First-principles data

[r2SCAN on r2SCAN+rVV10 geometries] unsupported 6-cation-layer (001) slab cleaved from ferroelectric o-HfO2 (Pca21), polar direction [001], 1×2 periodicity, 2 each of OH⁻/H⁺ adsorbed on the positive/negative surface, 1 Hf-site Mg and 1 V_O, all per 52 Å² cell, dopants in the film's center (remark: not checked against measurements; the doped film is only metastable): solution energy (taking up rock-salt MgO and giving off monoclinic HfO2) = 0.800 eV per Mg